Calculated properties

[rev-vdW-DF2] an adlayer of CH2CHCH2 on Al/Ir-terminated IrAl(110), 1.02 nm² cell (remark: not checked against measurements): mean formation energy per adsorbate (1.0 per nm², against CH4(g) and H2(g)) = 1.93 eV, mean formation energy per adsorbate (2.0 per nm², against CH4(g) and H2(g)) = 1.89 eV, mean formation energy per adsorbate (2.9 per nm², against CH4(g) and H2(g)) = 1.97 eV, mean formation energy per adsorbate (3.9 per nm², against CH4(g) and H2(g)) = 2.01 eV, mean formation energy per adsorbate (4.9 per nm², against CH4(g) and H2(g)) = 2.43 eV, mean formation energy per adsorbate (7.8 per nm², against CH4(g) and H2(g)) = 3.37 eV
[r2SCAN+rVV10] SiCl4 adsorbate on a fluorinated m-HfO2(-111) slab, 18.3 F atoms/nm², molecular adsorbate, areal density 0.76 nm⁻² (remark: the surface is metastable, as it has a lower form): net Bader charge on the adsorbate = 0.04 e, vacuum level shift on adsorption = -0.14 eV
[HSE] Si, Mn(i), M_tot = 5 μ_B at q = +2, M_tot = 4 μ_B at q = +1 (remark: the carrier changes its orbital on the way; such barriers missed their lab check, and real ones can be far lower): Marcus capture barrier (electron capture at charge +2) = 1.42 eV, classical capture barrier from the configuration-coordinate curves (hole capture at charge +1) = 0.27 eV, Marcus capture barrier (hole capture at charge +1) = 0.30 eV
[r2SCAN+rVV10//rev-vdW-DF2] overlayer of SiH on Si-terminated Mo3Si(110), surface cell area 1.35 nm² (remark: not checked against measurements): mean formation energy per adsorbate (0.7 per nm², against SiH4(g) and H2(g)) = -0.70 eV, mean formation energy per adsorbate (3.0 per nm², against SiH4(g) and H2(g)) = -0.84 eV, mean formation energy per adsorbate (5.9 per nm², against SiH4(g) and H2(g)) = -0.69 eV, mean formation energy per adsorbate (8.9 per nm², against SiH4(g) and H2(g)) = -0.50 eV, mean formation energy per adsorbate (11.8 per nm², against SiH4(g) and H2(g)) = -0.40 eV, mean formation energy per adsorbate (13.3 per nm², against SiH4(g) and H2(g)) = -0.29 eV
[r²SCAN] Re at the Σ7 (321)[-111] symmetric tilt grain boundary in bcc Mo, A = 0.93 nm² per solute (remark: only its sign was checked against measurements): Rice-Wang change in the work of separation per solute atom (negative if embrittling) (solute left where the cleavage finds it) = 0.40 eV, change in the work of separation per area (solute left where the cleavage finds it) = 0.07 J/m²
[r2SCAN+rVV10] TaCl5 adsorbed on β-Si3N4(0001) with 6.0 OH and 6.0 NH per nm², coverage 0.67 per nm², intact (remark: not checked against measurements; the surface is metastable, as it has a lower form; a bond of the surface opens): adsorption energy (negative if bound) = -1.48 eV
[r2SCAN-D4//ωB97X-D3(BJ)] gas-phase reaction Hf(CH3)2Cp2 + SiH(OSiH3)3 → Hf(Si(OSiH3)3)(CH3)Cp2 + CH4, second reactant: a molecular model of a hydride; surface modeled: silica (remark: not checked against measurements): reaction enthalpy at 298 K = -31.5 kJ/mol
[r2SCAN+rVV10] pseudomorphic Pt/TiC(100) with a clean substrate surface, 2 ML thick: work function = 5.84 eV, shortest distance from the first layer to substrate C = 1.98 Å, Bader charge per atom of the first layer = -0.13 e, magnitude of the top layer's Hirshfeld spin moment per atom = 0.00 μB, top layer's d-band centre relative to the Fermi level = -1.76 eV
[HSE] zinc- and zirconium-codoped wurtzite Al0.75Sc0.25N, with 8.33% and 8.33% of cation sites occupied, respectively, fully relaxed, single Al28Sc12Zr4Zn4N48 SQS, single domain (remark: the same calculation in r2SCAN+rVV10 missed its lab check): piezoelectric constant d33 = 24.3 pm/V, piezoelectric constant d31 = -8.8 pm/V, piezoelectric constant d15 = -2.8 pm/V, piezoelectric constant d33,f of a clamped film (along c) = 12.91 pm/V
[r²SCAN] wurtzite AlN carrying Ti on the cation sublattice at 8.33% site occupancy and C on the anion sublattice at 8.33% site occupancy, zero pressure, one Al44Ti4C4N44 SQS (remark: the same calculation in r2SCAN+rVV10 missed its lab check): electromechanical coupling kt² = 8.4 %
[r2SCAN ΔSCF on r2SCAN+rVV10 geometries] fluorinated wurtzite ZnO(0001), with 5.6 bridging F per nm², surface Zn atom (bonded to 3 O and F; 1.3 Å below the surface's top heavy atom; one of 6 alike) (remark: its lab check passed, but had no case like this; the slab has an unscreened polarization field; its calibration, in a metal, may not carry over): core-level Zn 2p3/2 binding energy (from the vacuum level, calibrated to one measured line) = 1027.05 eV
[RPBE//r2SCAN+rVV10] TiO2(110) (rutile, initially clean) following 1:2 O-to-Br exchange of 3.5 O/nm², reaction O(surface) + Br2(g) → 2 Br(surface) + 1/2 O2(g), 1.15 nm² surface cell (remark: not checked against measurements; sensitive to the slab's thickness): mean reaction energy (from zero up to this coverage) = 1.55 eV
[a collision-limit estimate on r2SCAN-D4//PBE0-D3(BJ)] gas-phase reaction BMe2(OSiH3) → BMe(OSiH3) + Me (remark: not checked against measurements): log10 of an upper bound on the high-pressure rate constant in s⁻¹ (200 °C) = -25.3, log10 of an upper bound on the high-pressure rate constant in s⁻¹ (300 °C) = -17.7, log10 of an upper bound on the high-pressure rate constant in s⁻¹ (400 °C) = -12.3
[r²SCAN] bixbyite In2O3 (Ia-3), Li(In), charge 0, on the In site with 6 O at 2.13 to 2.23 Å, atom: Li with 6 O at 2.10 to 2.24 Å, part of the defect: Bader charge of Li (ground state) = 0.88 e
[ωB97M-V without VV10//ωB97X-D3(BJ)] gaseous WCl3(OH), name: trichloro(hydroxo)tungsten (remark: not checked against measurements): mean static electronic polarizability = 13.4 Å³
[transition-state theory on optB88-vdW//r2SCAN+rVV10] amorphous SiO2 with 4.1 OH per nm², tetrakis(ethylmethylamido)hafnium adsorbed on a full inhibitor layer of bis(dimethylamino)dimethylsilane (bound by SiMe2(NMe2)2 + H* → SiC4H12N* + C2H7N; 2.1 per nm²), 1.45 nm² cell, gas at 10 Pa (remark: not checked against measurements; one patch of a glass that a learned potential made; the slab has a lower form; with estimated vibrations): log10 of the equilibrium fractional coverage by the intact molecule, ignoring reactions (250 °C) = -6.6
[GGA-PBEsol] supported Co_2 cluster on the θ-TaN(0001) surface with a complete NH layer in the next N positions, minimum-energy piled-up or vertical arrangement (remark: an idealized termination): shortest Co-Co distance within the cluster = 2.08 Å, shortest distance to a surface N atom = 1.95 Å, net Bader charge on the cluster = 0.35 e, net Hirshfeld spin moment on the cluster = 4.4 μB, adhesion energy against the free cluster frozen in this shape (positive if bound) = 3.24 eV
[HSE06 on r2SCAN geometries] amorphous 1:1:2 indium-gallium-zinc oxide, O atom (bonded to 1 In and 2 Zn; 3.10 Å from the defect) at an O vacancy holding two H (charge 0; as two H on metals; the missing O was bonded to 2 In and 2 Zn; nearest metals Zn at 1.8 Å, In at 2.2 Å, In at 2.4 Å, Zn at 3.0 Å and Ga at 3.4 Å) (remark: such values missed their lab check; a learned potential made the glass): quadrupole coupling C_Q of ¹⁷O = 4.81 MHz
[HSE06 on r2SCAN geometries] InGaZnO4 in a low-density amorphous state at 4.75 g/cm³, O atom (bonded to 2 Ga and 1 Zn; 3.95 Å from the defect) at an O vacancy (charge 0; the missing O was bonded to 2 In and 1 Zn; nearest metals In at 2.1 Å, In at 2.2 Å, Zn at 2.5 Å, Zn at 2.8 Å and Zn at 3.6 Å) (remark: such values missed their lab check; a learned potential made the glass; the sign means little, as η is near 1): quadrupole coupling C_Q of ¹⁷O = -4.22 MHz
[r²SCAN] a-Ga2O3, Ga atom (bonded to 6 O at 1.89 to 2.14 Å), defect-free, melt-quenched sample 4 (remark: such values missed their lab check; a learned potential made the glass): quadrupole coupling C_Q of ⁷¹Ga = -17.0 MHz, field-gradient asymmetry η = 0.81
[dielectric-dependent range-separated hybrid r2SCAN] Br on Se's site in free-standing monolayer GaSe (remark: such values missed their lab check): transition level above valence band (+1/0) = 2.34 eV, transition level below conduction band (+1/0) = 1.40 eV, transition level relative to the vacuum level (+1/0) = -4.46 eV, transition level above valence band (0/-1) = 2.69 eV, transition level below conduction band (0/-1) = 1.05 eV, transition level relative to the vacuum level (0/-1) = -4.11 eV
[LAK on r2SCAN geometries] amorphous 1:3:6 indium-gallium-zinc oxide, O atom (bonded to 1 Ga and 2 Zn; to 1 Ga and 3 Zn without the defect; 2.84 Å from the defect) at an O vacancy (charge +2; the missing O was bonded to 2 Ga and 2 Zn; nearest metals Zn at 2.4 Å, Ga at 2.4 Å, Zn at 2.5 Å, Ga at 3.0 Å and Zn at 3.1 Å) (remark: such values missed their lab check; a learned potential made the glass): quadrupole coupling C_Q of ¹⁷O = 5.98 MHz
[rev-vdW-DF2] adsorbed Ti(NH)Br3 on N/Ti-terminated TiN(100): N-H bond length within the adsorbate = 1.02 Å
[scalar-relativistic r2SCAN] isolated neutral Rh–Te diatomic system, lowest unrestricted SCF solution located: net number of unpaired spins (0.35 Å apart) = 3, net number of unpaired spins (0.4 Å apart) = 3, net number of unpaired spins (0.45 Å apart) = 1, net number of unpaired spins (0.6 Å apart) = 1, net number of unpaired spins (0.8 Å apart) = 1, net number of unpaired spins (0.9 Å apart) = 1
[ωB97X-D3(BJ)] product complex for the gas-phase ligand-exchange reaction BCl3 + Al(CH3)3 → BCl2CH3 + Al(CH3)2Cl, S = 0: Al-Cl distance (bond that the reaction forms) = 2.30 Å, Al-Cl Mayer bond order (bond that the reaction forms) = 0.62
[GGA-PBEsol] Al (Fm-3m), stretched along [111] with all other stress components relaxed to a constant 2 GPa hydrostatic tension, stress and strain in excess of their hydrostatic values (remark: past the first instability in r2SCAN): true tensile stress (at 32.5% tensile strain) = 9.77 GPa, true tensile stress (at 35% tensile strain) = 9.64 GPa
[rev-vdW-DF2//r2SCAN+rVV10] H/Si0.5Ge0.5(100)-(2×1) (two H per dimer, one on each atom), reaction Ge-H* + GeH4 → Ge-GeH3* + H2, 1.22 nm² supercell (remark: r2SCAN+rVV10 missed its lab check on barriers; one random arrangement of the alloy): activation barrier (from the adsorbed state) = 1.78 eV, transition-state energy (relative to the separated reactants) = 1.58 eV
[optB88-vdW//rev-vdW-DF2] the reaction Rh(EtCp)(cod)* → Rh(cyclo[C(CHCH3)CHCHCHCH])(cod)* + H* on Rh(111) precovered with 1.3 (EtCp) per nm², 1.57 nm² cell, cod: 1,5-cyclooctadiene (remark: the same calculation in rev-vdW-DF2 missed its lab check on clean surfaces' barriers): activation barrier from the adsorbed reactant = 0.60 eV, energy of the transition state less that on the clean surface, both relative to the gas = 0.26 eV
[r2SCAN with HSE06 band edges] HfZrO4 (P-1), Cr on Zr's site, an ordered alloy (remark: less sure for a partly filled d or f shell; the host's gap may be too narrow; this method missed its lab check): transition level above valence band (-1/-2) = 4.66 eV, transition level below conduction band (-1/-2) = 0.71 eV
[PBEsol on r2SCAN geometries] interstitial In atom in fluorinated silicate glass (SiOF) containing 7% F, total cell charge 0, mean over cells of the lowest-energy site (remark: not checked against measurements; the glass is a bond-switching model): solution energy (against bulk In) = 2.53 eV, solution energy (against a free In atom) = -0.19 eV
[scalar-relativistic LDA] isolated neutral Mg–Pt diatomic system, collision: head-on, energy: CM frame, electronic state: lowest found (remark: not checked against measurements): distance of closest approach (at 300 eV) = 0.780 Å, distance of closest approach (at 1000 eV) = 0.552 Å, distance of closest approach (at 3000 eV) = 0.3821 Å
[r2SCAN+rVV10] vacancy of B in free-standing monolayer h-BN: most stable charge with Fermi level in mid gap = -1 e